DFT results

DFT-HSE06 predicts that phosphorus incorporated on the sulfur sublattice (site 1 of 3) in monoclinic ordered ZnS0.5Se0.5 in Cm, no. 8 (substituted fraction x = 1/9) (remark: doubtful: it includes the strain energy of another functional's geometry) has a ΔE_sub of 2.83 eV.
PET-OMat-S (machine-learned potential) predicts that lead incorporated on the tin sublattice in tetragonal Sn2Ag in I4/mmm, no. 139 (substituted fraction x = 1/18) has a ΔE_sub of 0.03 eV.
DFT-r2SCAN gives silver incorporated on the palladium sublattice (next to 3 Ga, 4 Pd, 3 Sc and 1 Zr) in hexagonal Ga2Pd4ZrSc in P-6m2, no. 187 (substituted fraction x = 1/16) a ΔE_sub of 1.25 eV.
SOGGA predicts that silicon incorporated on the boron sublattice (site 2 of 2) in β-copper tetraborate (substituted fraction x = 1/16) (remark: doubtful: it includes the strain energy of another functional's geometry) has a ΔE_sub of -0.42 eV.
DFT-PBEsol predicts that zinc incorporated on the palladium sublattice in tetragonal PdRhSrP2 in I-4m2, no. 119 (substituted fraction x = 1/5) has a ΔE_sub of 0.86 eV.
DFT-PBEsol gives nickel incorporated on the gold sublattice in tetragonal Bi2AuLa in P4/nmm, no. 129 (substituted fraction x = 1/8) a ΔE_sub of 0.76 eV.
HSE06+D3(BJ) gives rhodium incorporated on the gallium sublattice (site 1 of 2) in ε-gallium selenide (substituted fraction x = 1/16) (remark: doubtful: it includes the strain energy of another functional's geometry) a ΔE_sub of 2.36 eV.
PET-OMat-S (machine-learned potential) gives bismuth incorporated on the germanium sublattice (5-fold site) in orthorhombic Pt4TaY2Ge3 in C222, no. 21 (substituted fraction x = 1/9) a ΔE_sub of 1.62 eV.
rVV10 gives tellurium incorporated on the selenium sublattice (site 2 of 7) in monoclinic ordered VPtS0.5Se3.5 in Pm, no. 6 (substituted fraction x = 1/14) a ΔE_sub of 0.45 eV.
MACE-MPA-0 (machine-learned potential) gives Pd substituting for Co (site 2 of 4) in Zr3Co8In in P3m1 (1 in 24) a ΔE_sub of -0.23 eV.
r²SCAN+rVV10 gives manganese incorporated on the iron sublattice in trigonal Fe2HfSr3O9 in P-3m1, no. 164 (substituted fraction x = 1/6) a ΔE_sub of -1.73 eV.
r²SCAN+D4 gives arsenic incorporated on the nitrogen sublattice (site 2 of 2) in monoclinic GaCaLiN2 in P21/c, no. 14 (substituted fraction x = 1/16) a ΔE_sub of 2.30 eV.
r²SCAN+SOC predicts that antimony incorporated on the tantalum sublattice in tetragonal PdTa in P4/nmm, no. 129 (substituted fraction x = 1/16) has a ΔE_sub of 0.34 eV.
optPBE-vdW gives Be substituting for Fe in FeCo2Ga in Fm-3m (1 in 8) (remark: doubtful: it includes the strain energy of another functional's geometry) a ΔE_sub of 0.13 eV.
SevenNet-l3i5 (machine-learned potential) predicts that oxygen incorporated on the nitrogen sublattice (site 5 of 5) in orthorhombic Zr2Hf6CN7 in Pmmm, no. 47 (substituted fraction x = 1/14) has a ΔE_sub of -1.14 eV.
PET-MAD-S 1.6 (machine-learned potential) predicts that palladium incorporated on the iridium sublattice (site 2 of 5) in tetragonal Ir12VHf3 in P4/mmm, no. 123 (substituted fraction x = 1/24) has a ΔE_sub of 0.57 eV.
r²SCAN+rVV10 predicts that vanadium incorporated on the strontium sublattice in monoclinic strontium tungstate (SrWO4) in C2/c, no. 15 (substituted fraction x = 1/4) has a ΔE_sub of 4.58 eV.
rSCAN predicts that aluminum incorporated on the indium sublattice (next to 3 As and 1 P) in monoclinic ordered In0.4Ga0.6P0.2As0.8 in Cm, no. 8 (substituted fraction x = 1/6) (remark: doubtful: it includes the strain energy of another functional's geometry) has a ΔE_sub of -0.62 eV.
DFT-r2SCAN predicts that bromine incorporated on the iodine sublattice (5-fold site) in tetragonal LaCs3I6 in P42/m, no. 84 (substituted fraction x = 1/24) has a ΔE_sub of -0.52 eV.
SCAN+rVV10 predicts that phosphorus incorporated on the sulfur sublattice in monoclinic In3Se2S in C2/m, no. 12 (substituted fraction x = 1/6) (remark: doubtful: it includes the strain energy of another functional's geometry) has a ΔE_sub of 2.27 eV.
DFT (LDA) gives silicon incorporated on the carbon sublattice in tetragonal Sc4CSn2 in I4/mmm, no. 139 (substituted fraction x = 1/5) (remark: doubtful: it includes the strain energy of another functional's geometry) a ΔE_sub of 2.49 eV.
DFT (LDA) gives sodium incorporated on the tantalum sublattice (site 1 of 2) in hexagonal Ta4SrO11 in P6322, no. 182 (substituted fraction x = 1/8) (remark: doubtful: it includes the strain energy of another functional's geometry) a ΔE_sub of 14.45 eV.
DFT-PBEsol gives Ga substituting for Cd in Cu2CdGeTe4 in I-42m (1 in 5) (remark: doubtful) a ΔE_sub of 0.26 eV.
DFT-r2SCAN predicts that tungsten incorporated on the cadmium sublattice in stannite SnCdCu2Te4 (substituted fraction x = 1/4) has a ΔE_sub of 3.44 eV.
optB86b-vdW predicts that lead incorporated on the aluminum sublattice in orthorhombic ordered Ga0.75Al0.25P0.75As0.25 in Pmm2, no. 25 (substituted fraction x = 1/4) (remark: doubtful: it includes the strain energy of another functional's geometry) has a ΔE_sub of 2.60 eV.
OFR2 gives lithium incorporated on the magnesium sublattice in orthorhombic Pt3Mg in Cmmm, no. 65 (substituted fraction x = 1/8) (remark: doubtful: it includes the strain energy of another functional's geometry) a ΔE_sub of 0.43 eV.
DFT-PBEsol predicts that boron incorporated on the nitrogen sublattice (next to 3 Ta and 3 V) in hexagonal VNbTa2N4 in P-6m2, no. 187 (substituted fraction x = 1/16) has a ΔE_sub of 3.00 eV.
DFT-PBEsol gives Ga substituting for Si in YMo2Si2C in P4/mmm (1 in 16) a ΔE_sub of 0.40 eV.
DFT-PBEsol predicts that potassium incorporated on the lanthanum sublattice (9-fold site) in monoclinic Pt2La2Ge3 in P21/m, no. 11 (substituted fraction x = 1/8) has a ΔE_sub of 2.62 eV.
DFT-r2SCAN gives gold incorporated on the palladium sublattice in orthorhombic Sn4PdPtCa2 in Amm2, no. 38 (substituted fraction x = 1/4) a ΔE_sub of 0.77 eV.
SOGGA11 predicts that lead incorporated on the silver sublattice in monoclinic ZnAgRbSe2 in C2/m, no. 12 (substituted fraction x = 1/6) (remark: doubtful: it includes the strain energy of another functional's geometry) has a ΔE_sub of 1.03 eV.
DFT-PBEsol predicts that Ta substituting for Zr (site 2 of 2) in Y4Zr3O12 in P-1 (1 in 6) has a ΔE_sub of 3.12 eV.